Calculated properties

| Compound | System | Method | Remark | Film energy relative to the wurtzite-type film [meV per formula unit] |
|---|---|---|---|---|
| layered hexagonal phase of GaN with an yttrium cation fraction of 8.33%, constrained to stay flat | epitaxially strained to the (0001) plane of the wurtzite phase at +2% biaxial strain, single Ga<sub>44</sub>Y<sub>4</sub>N<sub>48</sub> SQS | PBEsol | not checked against measurements | 393.2 |
| layered hexagonal phase of AlN with a scandium cation fraction of 16.7%, constrained to stay flat | epitaxially strained to the (0001) plane of the wurtzite phase at -2% biaxial strain, single Al<sub>40</sub>Sc<sub>8</sub>N<sub>48</sub> SQS | LDA | not checked against measurements | 455.5 |
| layered hexagonal (held flat) GaN with La on 8.33% of the cation sites | clamped to the wurtzite phase's (0001) plane at +1% biaxial strain, one quasi-random Ga44La4N48 cell | LDA | not checked against measurements | 467.5 |
| layered hexagonal phase of AlN with an indium cation fraction of 8.33%, constrained to stay flat | epitaxially strained to the (0001) plane of the wurtzite phase at +3% biaxial strain, single Al<sub>44</sub>In<sub>4</sub>N<sub>48</sub> SQS | LDA | not checked against measurements | 232.7 |
| layered hexagonal (held flat) GaN with B on 8.33% of the cation sites | clamped to the wurtzite phase's (0001) plane at +1% biaxial strain, one quasi-random Ga44B4N48 cell | PBEsol | not checked against measurements | 434.8 |
| planar-constrained hexagonal h-AlN with 16.7% of the cations replaced by Mg and 8.33% by Ta | epitaxially strained to the (0001) plane of the wurtzite phase at +2% biaxial strain, single Al<sub>36</sub>Mg<sub>8</sub>Ta<sub>4</sub>N<sub>48</sub> SQS | LDA | not checked against measurements | 146.4 |
| layered hexagonal (held flat) AlN with Gd on 8.33% of the cation sites | clamped to the wurtzite phase's (0001) plane at -2% biaxial strain, one quasi-random Al44Gd4N48 cell | PBEsol | not checked against measurements | 541.1 |
| layered hexagonal phase of Al<sub>0.67</sub>Sc<sub>0.33</sub>N with a boron cation fraction of 16.7%, constrained to stay flat | epitaxially strained to the (0001) plane of the wurtzite phase at +1% biaxial strain, single Al<sub>24</sub>Sc<sub>16</sub>B<sub>8</sub>N<sub>48</sub> SQS | PBEsol | not checked against measurements | 161.7 |
| ZnO with the flat-layer hexagonal structure, held unbuckled | in-plane lattice fixed to that of wurtzite (0001) at +3% biaxial strain | LDA | not checked against measurements | 123.9 |
| layered hexagonal phase of AlN with a lanthanum cation fraction of 8.33%, constrained to stay flat | epitaxially strained to the (0001) plane of the wurtzite phase at -3% biaxial strain, single Al<sub>44</sub>La<sub>4</sub>N<sub>48</sub> SQS | PBEsol | not checked against measurements | 560.3 |
| layered hexagonal phase of AlN with a lutetium cation fraction of 33.3%, constrained to stay flat | epitaxially strained to the (0001) plane of the wurtzite phase at +1% biaxial strain, single Al<sub>32</sub>Lu<sub>16</sub>N<sub>48</sub> SQS | HSE06 on r2SCAN+rVV10 geometries | not checked against measurements | 273.0 |
| layered hexagonal phase of ZnO with a magnesium cation fraction of 50%, constrained to stay flat | epitaxially strained to the (0001) plane of the wurtzite phase at +3% biaxial strain, single Zn<sub>24</sub>Mg<sub>24</sub>O<sub>48</sub> SQS | PBEsol | not checked against measurements | 33.6 |
| layered hexagonal phase of Al<sub>0.75</sub>Sc<sub>0.25</sub>N with an yttrium cation fraction of 8.33%, constrained to stay flat | epitaxially strained to the (0001) plane of the wurtzite phase at -2% biaxial strain, single Al<sub>32</sub>Sc<sub>12</sub>Y<sub>4</sub>N<sub>48</sub> SQS | r2SCAN | not checked against measurements | 425.2 |
| layered hexagonal phase of GaN with a lanthanum cation fraction of 33.3%, constrained to stay flat | epitaxially strained to the (0001) plane of the wurtzite phase at 0% biaxial strain, single Ga<sub>32</sub>La<sub>16</sub>N<sub>48</sub> SQS | LDA | not checked against measurements | 310.7 |
| GaN with the flat-layer hexagonal structure, held unbuckled | in-plane lattice fixed to that of wurtzite (0001) at 0% biaxial strain | LDA | not checked against measurements | 587.4 |
| layered hexagonal phase of AlN with a scandium cation fraction of 25%, constrained to stay flat | epitaxially strained to the (0001) plane of the wurtzite phase at -3% biaxial strain, single Al<sub>36</sub>Sc<sub>12</sub>N<sub>48</sub> SQS | LDA | not checked against measurements | 488.5 |
| layered hexagonal (held flat) GaN with Y on 33.3% of the cation sites | clamped to the wurtzite phase's (0001) plane at +3% biaxial strain, one quasi-random Ga32Y16N48 cell | HSE06 on r2SCAN+rVV10 geometries | not checked against measurements | 226.6 |
| layered hexagonal phase of Al<sub>0.67</sub>Sc<sub>0.33</sub>N with an yttrium cation fraction of 8.33%, constrained to stay flat | epitaxially strained to the (0001) plane of the wurtzite phase at +2% biaxial strain, single Al<sub>28</sub>Sc<sub>16</sub>Y<sub>4</sub>N<sub>48</sub> SQS | HSE06 on r2SCAN+rVV10 geometries | not checked against measurements | 115.9 |
| layered hexagonal phase of GaN with a scandium cation fraction of 50%, constrained to stay flat | epitaxially strained to the (0001) plane of the wurtzite phase at -3% biaxial strain, single Ga<sub>24</sub>Sc<sub>24</sub>N<sub>48</sub> SQS | HSE06 on r2SCAN+rVV10 geometries | not checked against measurements | 378.9 |
| layered hexagonal (held flat) GaN with Gd on 8.33% of the cation sites | clamped to the wurtzite phase's (0001) plane at 0% biaxial strain, one quasi-random Ga44Gd4N48 cell | r2SCAN+rVV10 | not checked against measurements | 513.3 |
| layered hexagonal phase of AlN with a boron cation fraction of 8.33%, constrained to stay flat | epitaxially strained to the (0001) plane of the wurtzite phase at +3% biaxial strain, single Al<sub>44</sub>B<sub>4</sub>N<sub>48</sub> SQS | r2SCAN+rVV10 | not checked against measurements | 233.7 |
| layered hexagonal (held flat) GaN with Y on 16.7% of the cation sites | clamped to the wurtzite phase's (0001) plane at +2% biaxial strain, one quasi-random Ga40Y8N48 cell | r2SCAN+rVV10 | not checked against measurements | 361.0 |
| layered hexagonal phase of AlN with an yttrium cation fraction of 16.7%, constrained to stay flat | epitaxially strained to the (0001) plane of the wurtzite phase at +1% biaxial strain, single Al<sub>40</sub>Y<sub>8</sub>N<sub>48</sub> SQS | LDA | not checked against measurements | 299.0 |
| layered hexagonal (held flat) GaN with Sc on 25% of the cation sites | clamped to the wurtzite phase's (0001) plane at 0% biaxial strain, one quasi-random Ga36Sc12N48 cell | r2SCAN | not checked against measurements | 385.7 |
| layered hexagonal (held flat) GaN with Lu on 8.33% of the cation sites | clamped to the wurtzite phase's (0001) plane at 0% biaxial strain, one quasi-random Ga44Lu4N48 cell | r2SCAN | not checked against measurements | 507.5 |
| planar-constrained hexagonal h-AlN with 25% of the cations replaced by Mg and 12.5% by Ta | epitaxially strained to the (0001) plane of the wurtzite phase at +2% biaxial strain, single Al<sub>30</sub>Mg<sub>12</sub>Ta<sub>6</sub>N<sub>48</sub> SQS | PBEsol | not checked against measurements | 78.1 |
| layered hexagonal phase of GaN with a boron cation fraction of 4.17%, constrained to stay flat | epitaxially strained to the (0001) plane of the wurtzite phase at 0% biaxial strain, single Ga<sub>46</sub>B<sub>2</sub>N<sub>48</sub> SQS | r2SCAN | not checked against measurements | 526.1 |
| layered hexagonal phase of AlN with an indium cation fraction of 33.3%, constrained to stay flat | epitaxially strained to the (0001) plane of the wurtzite phase at +3% biaxial strain, single Al<sub>32</sub>In<sub>16</sub>N<sub>48</sub> SQS | r2SCAN+rVV10 | not checked against measurements | 333.6 |
| layered hexagonal phase of GaN with a gadolinium cation fraction of 16.7%, constrained to stay flat | epitaxially strained to the (0001) plane of the wurtzite phase at +3% biaxial strain, single Ga<sub>40</sub>Gd<sub>8</sub>N<sub>48</sub> SQS | LDA | not checked against measurements | 326.2 |
| layered hexagonal phase of AlN with a boron cation fraction of 4.17%, constrained to stay flat | epitaxially strained to the (0001) plane of the wurtzite phase at 0% biaxial strain, single Al<sub>46</sub>B<sub>2</sub>N<sub>48</sub> SQS | HSE06 on r2SCAN+rVV10 geometries | not checked against measurements | 422.1 |
| layered hexagonal phase of GaN with an indium cation fraction of 33.3%, constrained to stay flat | epitaxially strained to the (0001) plane of the wurtzite phase at +3% biaxial strain, single Ga<sub>32</sub>In<sub>16</sub>N<sub>48</sub> SQS | HSE06 on r2SCAN+rVV10 geometries | not checked against measurements | 390.9 |
| layered hexagonal phase of AlN with a lanthanum cation fraction of 16.7%, constrained to stay flat | epitaxially strained to the (0001) plane of the wurtzite phase at -1% biaxial strain, single Al<sub>40</sub>La<sub>8</sub>N<sub>48</sub> SQS | LDA | not checked against measurements | 458.4 |